DFT results

tetrataenite (NiFe), +1.5% biaxial strain in the (110) plane | LAK (remark: doubtful) | average band velocity magnitude at E_F 4.563 10⁵ m/s
Mg2PtAg (P4/mmm) | DFT-PBEsol | average band velocity magnitude at E_F 8.723 10⁵ m/s | polycrystalline shear modulus in the Voigt-Reuss-Hill approximation 30.61 GPa | isotropic Young's modulus in the Voigt–Reuss–Hill (VRH) scheme 83.41 GPa | elastic tensor component C11 179.4 GPa | elastic tensor component C12 31.58 GPa | elastic tensor component C13 94.69 GPa
L12 TiPd3 (Pm-3m), -0.75% biaxial strain in the (111) plane | HISS | average band velocity magnitude at E_F 3.351 10⁵ m/s | energy difference ΔE with respect to the unstrained lattice 2.115 meV/atom | average in-plane stress (tensile positive) -3.115 GPa
Ta2ZnAl (I4/mmm), on the lattice of Ta2AuAl | DFT (LDA) (remark: doubtful) | average band velocity magnitude at E_F 5.430 10⁵ m/s
HfCu2Zn (P4/mmm), on the lattice of HfIr2Zn | r2SCAN+SOC (remark: doubtful) | average band velocity magnitude at E_F 3.893 10⁵ m/s
Ru2InSn (P4/mmm) | DFT-r2SCAN (remark: doubtful) | average band velocity magnitude at E_F 6.292 10⁵ m/s
Ba3La (Pm-3m) | DFT (LDA) | average band velocity magnitude at E_F 3.797 10⁵ m/s
MgWPt2 (P4/mmm) | r2SCAN+D3(BJ)-ATM (remark: doubtful) | average band velocity magnitude at E_F 5.698 10⁵ m/s
Ni2AuIn (P4/mmm), on the lattice of Pd2AuIn | DFT (LDA) (remark: doubtful) | average band velocity magnitude at E_F 2.523 10⁵ m/s
4H-Cu | DFT-PBEsol (remark: doubtful) | average band velocity magnitude at E_F 9.657 10⁵ m/s
Sc2RuPt (P4/mmm) | SOGGA (remark: doubtful) | average band velocity magnitude at E_F 5.059 10⁵ m/s
Hf3Sn (Pm-3m) | r2SCAN-L | average band velocity magnitude at E_F 3.040 10⁵ m/s